{"formula": "AgInSn", "sg": "Cm", "case": "(010) biaxial strain, ε = -2%", "xc": "PET-MAD-S 1.6 (machine-learned potential)", "remark": "doubtful", "strain energy E_s [meV atom⁻¹]": 4.285, "average in-plane stress (tensile positive) [GPa]": -1.591}
{"formula": "CaGa4O7", "sg": "C2/c", "case": "uniaxially strained by -2% along [001]", "xc": "GFN1-xTB (tight binding)", "strain energy E_s [meV atom⁻¹]": 1.858, "applied uniaxial stress (σ > 0 for tension) [GPa]": -2.215}
{"formula": "TaNbO5", "sg": "Pm", "case": "(001) biaxial strain, ε = +2%", "xc": "PET-MAD-S 1.6 (machine-learned potential)", "strain energy E_s [meV atom⁻¹]": 14.24, "average in-plane stress (tensile positive) [GPa]": 8.176}
{"formula": "SnGeO2", "sg": "P4/nmm", "case": "+1.5% biaxial strain in the (001) plane", "xc": "rVV10", "strain energy E_s [meV atom⁻¹]": 3.911, "average in-plane stress (tensile positive) [GPa]": 2.447}
{"formula": "CoNi2Si6", "sg": "I4/mmm", "case": "(110) biaxial strain, ε = -1%", "xc": "GFN1-xTB (tight binding)", "remark": "doubtful: it relaxed to a cell whose proportions differ from the given one's by over 8%", "strain energy E_s [meV atom⁻¹]": 0.788, "average in-plane stress (tensile positive) [GPa]": -0.820}
{"formula": "MgCdSSe", "sg": "Pmm2", "case": "uniaxially strained by -1% along [010]", "xc": "PBEsol", "strain energy E_s [meV atom⁻¹]": 0.415, "applied uniaxial stress (σ > 0 for tension) [GPa]": -0.476}
{"formula": "GaAl2BP4", "sg": "Pm", "case": "(001) biaxial strain, ε = +2%", "xc": "MACE-MPA-0 (machine-learned potential)", "strain energy E_s [meV atom⁻¹]": 5.442, "average in-plane stress (tensile positive) [GPa]": 2.352}
{"formula": "ordered Sn0.375Ge0.375Si0.25", "sg": "Pmm2", "case": "uniaxial ε_[010] = +2%, ε_⊥ = 0", "xc": "PET-OMAD-S (machine-learned potential)", "strain energy E_s [meV atom⁻¹]": 3.100, "applied uniaxial stress (σ > 0 for tension) [GPa]": 1.865}
{"formula": "indium monotelluride-I", "case": "uniaxial ε_[110] = -2.25%, ε_⊥ = 0", "xc": "PET-OMAD-S (machine-learned potential)", "strain energy E_s [meV atom⁻¹]": 2.089, "applied uniaxial stress (σ > 0 for tension) [GPa]": -1.004}
{"formula": "epsilon-Cu3Sn", "sg": "Pmmn", "case": "(001) biaxial strain, ε = -1.2%", "xc": "SevenNet-l3i5 (machine-learned potential)", "strain energy E_s [meV atom⁻¹]": 1.270, "average in-plane stress (tensile positive) [GPa]": -1.190}
{"formula": "Mn2CuCoGe2", "sg": "P-6m2", "case": "+1.6% uniaxial strain along [1-100], other dimensions held", "xc": "MACE-MPA-0 (machine-learned potential)", "strain energy E_s [meV atom⁻¹]": 2.383, "applied uniaxial stress (σ > 0 for tension) [GPa]": 3.528}
{"formula": "In5AlN6", "sg": "P3m1", "case": "(0001) biaxial strain, ε = -0.75%", "xc": "PBEsol+D3", "strain energy E_s [meV atom⁻¹]": 1.300, "average in-plane stress (tensile positive) [GPa]": -1.856}